DFT results

| compound | theory | shortest bond from adsorbate C to surface Ru [Å] | shortest bond from adsorbate H to surface Ru [Å] | longest C-H bond length within the adsorbate [Å] | longest C-C bond length within the adsorbate [Å] |
|---|---|---|---|---|---|
| CH2C(CH)CH2 adsorbed on Ru(10-15) | rev-vdW-DF2 | 2.10 | 1.78 | 1.25 | 1.49 |